Computed values

Task: estimate the r²SCAN result for Nb2TiGe6 (space group C222, #21).
Answer: volume per atom 16 Å^3/atom

Task: estimate the HSE06 result for BeTlCl3 (space group C2/m, #12).
Answer: computed energy gap 4.9 eV

Q: What does r²SCAN give for Pd6Ca5Sr (space group Immm, #71)?
A: The width of the hyperbolic frequency range is 0.00 eV and the average interband ε₂ between 800 and 2500 nm is 37.

Task: estimate the r2SCAN+rVV10 shifted to the HSE06 gap result for Tl2YInBr6 (space group R3).
Answer: refractive index n (λ → ∞) 2.06, electronic dielectric constant 4.25, optical constant n at 589 nm 2.15, optical birefringence (λ → ∞) 0.063, birefringence at a wavelength of 589 nm 0.066 and Abbe value 15

Task: estimate the r²SCAN result for AlPbF5 (space group I4/m, #87).
Answer: ⟨V_Bader⟩(Pb) 20.6 Å3, ⟨V_Bader⟩(Al) 3.0 Å3 and ⟨V_Bader⟩(F) 13.6 Å3

Task: estimate the r²SCAN result for ScZr2GaC (space group P4/mmm).
Answer: bulk resistivity times mean free path along the axis where the product is largest 17.8 ×10⁻¹⁶ Ω m²

Task: estimate the r²SCAN result for Al5Pt2Mg (space group Immm, #71).
Answer: ⟨V_Bader⟩(Mg) 7.2 Å3, ⟨V_Bader⟩(Pt) 39.2 Å3 and ⟨V_Bader⟩(Al) 10.3 Å3

Task: estimate the r²SCAN result for C-type InP3O9 (space group Cc).
Answer: K/G 1.37, longitudinal sound velocity 5.45 km s⁻¹, shear-wave speed c_s 3.31 km s⁻¹, v_m 3.66 km s⁻¹, Debye temperature 460 K and amorphous limit of the lattice thermal conductivity 1.2 W/m-K